Simulation summary

Calculations on an O atom (bonded to 1 In, 1 Ga and 2 Zn; 2.64 Å from the defect) at an O vacancy holding one H (charge +1; as H on metal; the missing O was bonded to 1 Ga and 3 Zn; nearest metals Ga at 1.9 Å, Zn at 2.1 Å, Zn at 2.7 Å, Zn at 3.3 Å and Zn at 3.4 Å) in low-density amorphous InGaZnO4 (5.53 g/cm³) with HSE06 on r2SCAN geometries (remark: such values missed their lab check; a learned potential made the glass) yield a ¹⁷O C_Q of 1.72 MHz.